transition-state theory on r2SCAN+rVV10 with RPBE's prefactor run on tin adatom on iron (100) (remark: this method missed its lab check on barriers) finished: site-to-site jump frequency per path along the easiest direction at 25 °C = 0.00014 s⁻¹, site-to-site jump frequency per path along the easiest direction at 100 °C = 0.25 s⁻¹, site-to-site jump frequency per path along the easiest direction at 250 °C = 1300 s⁻¹, site-to-site jump frequency per path along the easiest direction at 400 °C = 150000 s⁻¹
r2SCAN on HSE06 geometries run on C [Fd-3m], Be on C's site next to Sn on C's site, charge -1, spin 1/2, about C3v symmetry, nucleus: C with 4 C at 1.52 to 1.57 Å and 1 Be at 2.06 Å, 2.06 Å from the atom with the most spin, mean of 3 alike finished: Voronoi spin population of the atom = 0.021 electrons
PBEsol run on amorphous Si₂N₂O surface carrying 1.7 × 10¹⁴ NH₂, 3.4 × 10¹⁴ OH and 3.4 × 10¹⁴ NH per cm², band of the bend of OH bonded to Si (mixed with the rock of NH2 bonded to Si; antisymmetric Si-N stretch of NH bonded to two Si; the 3rd highest in wavenumber of 3 such; one mode per cell), 1.2 nm² per periodic cell (remark: not checked against measurements; one small patch, and a learned potential made the glass) finished: infrared band strength per cell for out-of-plane polarisation = 23 km/mol
HSE06-D3(BJ)//r2SCAN+rVV10 run on H-passivated diamond(110), neutral Si atom on C's site, in-plane supercell area 1.07 nm² (remark: r2SCAN+rVV10 missed its lab check) finished: segregation energy E(top atomic layer) − E(atomic layer 5) = -1.87 eV, ΔE_seg, 5th → 2nd atomic layer (< 0 if favourable) = -0.76 eV, segregation energy from the fifth to the third atomic layer (negative if favorable) = -0.18 eV, segregation energy from the fifth atomic layer to the fourth atomic layer (negative if favourable) = -0.04 eV